Calculated properties

At the PBEsol level, SrSnO<sub>3</sub> perovskite ((110) film at 0% biaxial strain, space group P-1) (remark: not checked against measurements; functionals give different space groups) shows a min. optical phonon freq. at Γ (20 atoms/cell, no NAC) of 94 cm^-1 and a highest zone-centre optical phonon frequency in the 20-atom cell without LO-TO splitting of 712 cm^-1.

According to LDA, HfO<sub>2</sub> + 12.5 at.% Fe (cation basis), orthorhombic Pbca, antipolar, with 3.12% of O sites empty to balance the dopant charge (stress-free, one quasi-random Hf28Fe4O62 cell) (remark: not checked against measurements; an electronic state is unsure) has a short lattice constant of the pseudocubic cell of 4.938 Å, an intermediate edge length of the pseudocubic cell of 4.972 Å and a maximum pseudocubic lattice parameter of 5.167 Å.

At the rev-vdW-DF2 level, one cadmium atom on free-standing monolayer 1H-TaS<sub>2</sub> with one tantalum vacancy (remark: the same calculation in r2SCAN+rVV10 missed its lab check) shows an adsorption energy at the most stable site, relative to the isolated atom (positive = bound) of 2.45 eV, an energy at the most stable site relative to bulk Cd of -1.61 eV and a relative energy of the deepest site (zero: adatom on pristine sheet) of -1.93 eV.

At the harmonic transition-state theory on optB88-vdW//rev-vdW-DF2 level, the reaction dmpd* + O* → CH3C(CH2)CC(CH2)CH3* + OH* on Ru(10-11) (dmpd: 2,4-dimethylpentadienyl) (remark: the same calculation in rev-vdW-DF2 missed its lab check on barriers) shows a base-10 logarithm of the per-site forward rate constant in s⁻¹ at 200 °C and unit coverages of -0.4, a base-10 logarithm of the per-site forward rate constant in s⁻¹ at 300 °C and unit coverages of 2.0, a base-10 logarithm of the per-site forward rate constant in s⁻¹ at 400 °C and unit coverages of 3.7 and a log10 of the backward rate constant in site⁻¹ s⁻¹ at 300 °C and unit coverages of 2.6.

At the HISS level, Ir at an interstitial site in baddeleyite-type hafnium dioxide (net spin 2 μB at charge +5 and 1 μB at charge +4) (remark: an unsure charge correction; such values missed their lab check) shows a vertical emission energy for radiative electron capture at charge state +5 of 5.25 eV.

According to HISS, interstitial fluorine in amorphous indium gallium oxide (In:Ga = 2:1) (at a site where it rests at charge -1 as a fluoride ion, with F bonded to Ga at 2.05 Å, In at 2.17 Å, In at 2.59 Å, Fermi level at the conduction band minimum, against ½F2) (remark: a learned potential made the glass; not checked against measurements; one site in one model) has a formation energy of the defect in the -1 charge state of -3.25 eV.

At the DD-r2SCAN level, interstitial O in InGaZnO4 (space group P2/m) (with its cations ordered, net spin 1 μB at charge -1 and 0 μB at charge -2) (remark: one charge is never the lowest (negative U); such values missed their lab check) shows a relaxation energy in charge state -1, from the equilibrium geometry of charge state -2 of 1.37 eV, an electron–phonon coupling strength (Huang–Rhys factor) in charge state -1, from the geometry of charge state -2 of 47, an effective phonon energy ħΩ in charge state -1, along the -1/-2 configuration coordinate of 26 meV, a relaxation energy in charge state -2, from the equilibrium geometry of charge state -1 of 1.89 eV, an electron–phonon coupling strength (Huang–Rhys factor) in charge state -2, from the geometry of charge state -1 of 61 and an effective phonon energy ħΩ in charge state -2, along the -1/-2 configuration coordinate of 28 meV.

According to RPBE//rev-vdW-DF2, BH* dissociation into B* and H* on Cl-covered Mo(110) (8.9 Cl atoms nm⁻²) (1.12 nm² cell) (remark: not checked against measurements; the surface itself rearranges; the layer rearranges into a higher form than its reference, and a lower one may exist; an adsorbed atom has sunk below the surface) has an energy of reaction with all species adsorbed separately of 0.00 eV.

At the HSE06-D3(BJ)//r2SCAN+rVV10 level, the etch step (*O)Si(CH3)3 + H2O(g) → (*O)Si(CH3)2(OH) + CH4(g) (H2O replacing CH3) on α-cristobalite SiO<sub>2</sub>(101) surface with 2.4 trimethylsiloxy groups/nm² and 2.4 OH/nm² (1.63 nm² cell) (remark: not checked against measurements; includes a rearrangement after desorption) shows an energy change on desorption of the gaseous product of -0.10 eV.

According to r2SCAN ΔSCF on r2SCAN+rVV10 geometries, a Hf atom (bonded to 9 N of the surface) of the adsorbed product of the step HfCl3* → HfCl2* + Cl* (earlier: HfCl4 dissociates at its bond to Cl) on bare β-Si3N4(0001) (coverage 0.67 per nm²) (remark: not checked against measurements; the surface is metastable, as it has a lower form; the product may have lower forms; less sure for a transition metal in a compound) has a Hf 4f7/2 initial-state shift vs. Hf bound to 4 Cl in HfCl<sub>4</sub>(g) of -0.23 eV.

At the HISS + transition-state theory with r2SCAN prefactors level, missing oxygen atom in amorphous In-Ga-Zn oxide with In, Ga and Zn in the atomic ratio 1:3:2 (168-atom sample no. 2) (remark: a learned potential made the glass; not checked against measurements) shows a log10 of the effective defect diffusivity in cm²/s at 100 °C, Fermi level at the conduction band minimum, including trapping at charge 0 of -37.3, a log10 of the effective defect diffusivity in cm²/s at 200 °C, Fermi level at the conduction band minimum, including trapping at charge 0 of -29.5, a log10 of the effective defect diffusivity in cm²/s at 300 °C, Fermi level at the conduction band minimum, including trapping at charge 0 of -24.4 and a log10 of the effective defect diffusivity in cm²/s at 400 °C, Fermi level at the conduction band minimum, including trapping at charge 0 of -20.8.

At the r2SCAN level, an O vacancy in a stack of amorphous Ta2O5 between TiN(001) electrodes with 5.2 more O per nm² (1.9 Å from the electrode's outer plane at interface 2, at a site bonded to 1 Ta + 1 Ti, 8.6×10¹³ per cm²) (remark: one site in one model; only metastable here; only its sign was checked against measurements) shows a ΔΦ<sub>e</sub>, positive for increasing effective work function of -0.23 eV.

According to HSE06-D3(BJ)//r2SCAN+rVV10, the reaction AlCl2* + F* + HCl(g) → AlCl3* + HF(g) at a top Al atom (originally bonded to 5 F) on α-AlF3(11-20) (1.39 nm² cell) (remark: not checked against measurements; a state may be metastable) has a ΔE<sub>rxn</sub> for the ligand-uptake step of 0.86 eV.

At the ωB97M-V//ωB97X-D3(BJ) level, gaseous HfCl3(NC4H8) (name: trichloro(pyrrolidino)hafnium) (remark: not checked against measurements) shows a vertical ionization energy of 8.98 eV, an adiabatic ionisation potential (AIP) of 8.23 eV, an adiabatic electron affinity of 0.59 eV and an anion vertical electron detachment energy (VEDE) of 1.65 eV.

At the DD-r2SCAN level, Nb at an interstitial site in diamond cubic elemental silicon (space group Fd-3m) (in its lowest form at each charge) shows a relaxation volume of the defect with charge +2, electron chemical potential at the VBM of 12.4 Å³, a relaxation volume (charge state +2, electron reservoir at the CBM) of 7.0 Å³, a strain derivative of the defect formation energy, dE_f/dε, for biaxial tension in the (001) plane, q = +2, E<sub>F</sub> at the VBM of -97 meV/% and a slope of defect formation energy vs. tensile strain, uniaxial stress along [110], charge +2, Fermi level at the valence band edge of -45 meV/%.

At the LAK on r2SCAN geometries level, a Zn atom (with a share of the trapped electrons; neighbours O at 1.97, 2.01 and 2.11 Å; nearest metal Ga at 2.57 Å; 3.63 Å from the defect) at interstitial H (charge -1; as a hydroxyl; nearest metals Zn at 2.4 Å, Zn at 2.5 Å, In at 2.7 Å, Zn at 2.8 Å and Zn at 3.3 Å) in amorphous In-Ga-Zn-O (In:Ga:Zn = 1:1:2) (remark: such values missed their lab check; a learned potential made the glass; metals trap two of the electrons, and in HSE06 such forms are almost never as stable as charge +1; includes a lasting rearrangement of the glass) shows a ⁶⁷Zn quadrupolar coupling constant C_Q of -14.8 MHz and an electric field gradient asymmetry parameter of 0.86.

According to r2SCAN+rVV10, the reaction Si-O + HF → Si-F + H-O of one molecule with one Si-O bond in amorphous Hf2Si2O5N2 (at one 1.59 Å bond picked as typical, with the attacked Si bonded to 2 O and 2 N, and the leaving O to 1 Si and 1 Hf at an angle of 171° to the bond, with the molecule beside it, before it reacts) (remark: a learned potential made the glass; other bonds change too) has a r(Si_attacked–O_leaving) of 1.59 Å, a d(Si–F) between the attacked atom and the F from the molecule of 4.87 Å, a separation between the incoming molecule's F and the transferred H of 0.96 Å and a leaving O–transferred H separation of 4.21 Å.

According to r2SCAN, a free-standing 1.06 nm thick (110) film of IrAl (space group Pm-3m) (5 atomic layers, with 7.9 N atoms/nm² adsorbed in an ordered layer on the top face) (remark: not checked against measurements; the adsorbed layer is unstable against desorbing as molecules) has an adsorption energy per N atom relative to ½ N<sub>2</sub> (negative = bound, no ZPE) of 0.58 eV.

At the ωB97M-V//PBE0-D3(BJ) level, the gas-phase reaction Hf(NEt2)4 + H2O → Hf(NEt2)3(OH) + HNEt2 (remark: not checked against measurements; the reactants first form a complex; the barrier from the reactants' complex may be much higher) shows an enthalpy of activation at 298 K (one step, relative to separated reactants) of -26.1 kJ mol⁻¹, a Δ‡G (one step, 298 K, 1 bar, from separated reactants) of 23 kJ mol⁻¹, a Δ‡G (one step, 500 K, 1 bar, from separated reactants) of 57 kJ mol⁻¹ and a Δ‡G (one step, 700 K, 1 bar, from separated reactants) of 90 kJ mol⁻¹.

According to RPBE//rev-vdW-DF2, C<sub>2</sub>H<sub>2</sub>* on Si-terminated TiSi<sub>2</sub>(021) (C49 phase, cell with a < c < b) (remark: the same calculation in rev-vdW-DF2 missed its lab check) has an energy of adsorption (negative = exothermic) of -1.76 eV and a formation energy referenced to gas-phase CH<sub>4</sub> and H<sub>2</sub> of 2.77 eV.

At the DD-r2SCAN level, the complex formed by N incorporated on the O sublattice and an In monovacancy in c-indium sesquioxide (in its lowest form at each charge) (remark: not checked against measurements) shows a lowest principal value of the elastic dipole tensor for q = +2, E<sub>F</sub> = E<sub>VBM</sub> (positive = expansive) of 2.0 eV, a middle eigenvalue of the elastic dipole tensor, charge state +2, E<sub>F</sub> at the valence band maximum (positive for lattice expansion) of 5.1 eV and a largest principal value of the elastic dipole tensor in charge state +2 with the Fermi level at the VBM (positive for lattice expansion) of 5.6 eV.

According to rev-vdW-DF2, *SiH<sub>4</sub> + *Cl → *SiH<sub>3</sub> + *HCl on the mixed Co/Si-terminated CoSi(100) surface (remark: not checked against measurements) has an energy of reaction with all species adsorbed separately of 0.57 eV.

At the r2SCAN level, S at the coincidence interface of Cu(001) with TiN(001) (one solute atom per 0.83 nm², matched at 13:9 surface cells, rotated by 33.7°, TiN strained by 1.5% and 1.5%) (remark: this method missed its lab check; an idealized interface, with no sites tried inside the TiN) shows a free-surface minus interface segregation energy per solute atom (Rice-Wang, negative = embrittling), with the solute on the Cu fracture surface of -2.03 eV and a change in work of separation per area for cleavage that leaves the solute on copper of -0.39 J m-2.

According to ωB97M-V//ωB97X-D3(BJ), gaseous TiClI (name: chloroiodotitanium) (remark: a ground state's spin is unsure) has a Ti 3d character of the excess-electron orbital in the relaxed anion of 94 % and an excess-electron orbital RMS radius (optimised anion) of 1.2 Å.

According to r2SCAN+rVV10, MoCl5 adsorbed on a full inhibitor layer of acetylacetone (enol) (bound by Hacac + OH* → C5H7O2* + H2O; 3.6 per nm²), less one molecule per cell, on a-Al<sub>2</sub>O<sub>3</sub> slab with 7.2 surface OH per nm² (1.11 nm² cell) (remark: not checked against measurements; a better pose may have been missed; one patch of a glass that a learned potential made; the adsorbed precursor has a lower state, perhaps behind a barrier; the slab has a lower form) has a molecular adsorption energy (negative if bound) of -0.75 eV.

According to harmonic transition-state theory on r2SCAN+rVV10//rev-vdW-DF2, CH<sub>2</sub>NH<sub>2</sub>* → CH<sub>2</sub>* + NH<sub>2</sub>* on Si-terminated tetragonal WSi<sub>2</sub>(112) (remark: the same calculation in rev-vdW-DF2 missed its lab check on barriers; the surface itself rearranges) has a log10 of the backward rate constant in site⁻¹ s⁻¹ at 300 °C and unit coverages of -5.7.

At the r2SCAN level, a Zn atom (bonded to 4 O; 3.26 Å from the defect) at an O vacancy holding two H (charge +2; as one H on metal and a hydroxyl; the missing O was bonded to 2 Ga and 1 Zn; nearest metals Ga at 1.4 Å, Zn at 1.9 Å, Ga at 2.3 Å, Zn at 3.6 Å and Zn at 3.6 Å) in amorphous gallium zinc oxide with an atomic Ga:Zn ratio of 1:5 (remark: such values missed their lab check; a learned potential made the glass; includes a lasting rearrangement of the glass) shows a ⁶⁷Zn quadrupolar coupling constant C_Q of 23.3 MHz and an electric field gradient asymmetry parameter of 0.26.

According to RPBE ΔSCF on r2SCAN+rVV10 geometries, a surface Ta atom (bonded to 5 N, and to Cl of the adsorbate; 0.6 Å below the adsorbate-free surface's top heavy atom) beside reacted ClF3 (split into Cl (on Ta) and 3 × F (on Ta)) on bare cubic TaN(100), distorted (coverage 0.65 per nm²) (remark: its lab check passed, but had no case like this; the thin slab distorts; the surface is metastable, as it has a lower form; the slab is probably too thin, so it may be 0.4 eV off; other products may be lower) has a Ta 4f7/2 BE shift from the substrate signal of 0.10 eV.

At the PBE0-D3(BJ)//ωB97X-D3(BJ) level, the gas-phase dissociative ionization e⁻ + MoOCl(NEt2) → MoOCl⁺ + NEt2 + 2 e⁻ (remark: not checked against measurements; a ground state's spin is unsure) shows a thermochemical threshold at 0 K of 11.63 eV.

According to ωB97M(2)//PBE0-D3(BJ), the gas-phase reaction NbI5 → NbI4 + I (remark: not checked against measurements) has a BDE at 298 K of 138.0 kJ mol⁻¹.

At the LC-ωPBE-D3(BJ)/SMD//B3LYP-D4 level, the aqueous cleavage of the Si-N bond of Si(OPO(OH)2)(OH)2-NHSiH3 (a cluster model of nitride in phosphoric acid) by water (3 further explicit waters, in pure water, associative path) (remark: this method missed its lab check; ωB97M-V's Si-N barriers are far below those from measured etch rates) shows a free energy of activation ΔG<sub>act</sub> (25 °C, max. rise from reactants or any prior minimum) of 35.3 kJ mol⁻¹ and a log10 of the per-bond transition state theory rate in s⁻¹ at 25 °C in pure H2O of 6.6.

At the optB88-vdW//r2SCAN+rVV10 level, an inhibitor layer of butanethiol (bound by BuSH → C4H9S* + ½ H2) on bare Cu(111) slab (1.48 nm² cell) (remark: r2SCAN+rVV10 missed its lab check on layers' densities and losses) shows a ΔE per molecule added, θ = 4 → 4.7 nm⁻² of -1.21 eV, a ΔE per molecule added, θ = 4.7 → 5.4 nm⁻² of -0.94 eV, a ΔE per molecule added, θ = 5.4 → 6.1 nm⁻² of -1.59 eV and a ΔE per molecule added, θ = 6.1 → 6.7 nm⁻² of 1.49 eV.